Calculated properties

PBEsol ΔSCF on r²SCAN+rVV10 geometries predicts that a surface Ge atom (bonded to 2 Ge, and to 2 O of the adsorbate; 3.6 Å below the adsorbate-free surface's top heavy atom) beside reacted RuO4 (inserted into a surface bond) on chlorine-passivated Ge(100)-2×1 surface with a single Cl on every dimer atom (coverage = 0.78/nm2) (remark: its lab check passed, but had no case like this; a 3p hole stands in for the 3d one; other products may be lower) has a BE(Ge 3d5/2) relative to E_vac of the surface prior to adsorption (single-line experimental calibration) of 36.12 eV and a Ge 3d5/2 binding energy shift relative to the substrate peak of 0.92 eV.